According to HSE06 ΔSCF on r2SCAN geometries, a Ga atom (neighbours O at 1.83, 1.85, 1.85 and 1.92 Å; nearest metal Zn at 3.05 Å; 3.78 Å from the defect) at an O vacancy (charge +2; the missing O was bonded to 2 In, 1 Ga and 1 Zn; nearest metals Ga at 2.1 Å, In at 2.4 Å, Zn at 2.6 Å, In at 2.8 Å and Zn at 3.2 Å) in a-InGaZnO₄ (remark: not checked against measurements; a learned potential made the glass; includes a lasting rearrangement of the glass; without the cell's charged background, about 0.2 eV higher per unit of positive charge) has a core-level Ga 2p binding-energy shift (relative to its element's mean in the defect-free film) of 0.31 eV.